Simulation summary

Q: What does hybrid DFT (HSE06) give for the (110) surface of Sc3Au2Cu (space group P4/mmm) (4.7 Å film)?
A: The density of states within about 0.2 eV of the Fermi level is 0.593 states/eV per atom.

Q: What does DFT (PBEsol) give for a (11-20) slab of TlMnAsI6 (space group P312) (14.6-Å-thick slab)?
A: The surface energy is 0.13 J/m².

Q: What does BEEF-vdW give for a (100) slab of SrZnGa (space group Imm2) (9.2-Å-thick slab)?
A: The work function is 3.52 eV.

Task: estimate the hybrid DFT (HSE06) result for Pt3Ni2CuAl9 (space group P3m1).
Answer: density of states within about 0.4 eV of the Fermi level 0.167 states/eV per atom

Task: estimate the DFT (PBEsol) result for a (001) slab of CoNi2Se4 (space group C2/m) (10.6-Å-thick slab).
Answer: density of states within about 0.2 eV of the Fermi level 0.837 states/eV per atom

Task: estimate the DFT (LDA) result for Sn incorporated on the Al sublattice in Fe4AlSi3 (space group P4/mmm) (1 out of 4).
Answer: density of states within about 0.4 eV of the Fermi level 0.418 states/eV per atom

Q: What does DFT (r2SCAN) give for Zn incorporated on the Al sublattice (8-fold site) in RuRh2Al3 (space group P4/mmm) (1 out of 12)?
A: The density of states within about 0.4 eV of the Fermi level is 0.316 states/eV per atom.

Q: What does HLE16 give for Rb2SrZn2S4 (space group C2/m)?
A: The calculated band gap is 3.59 eV.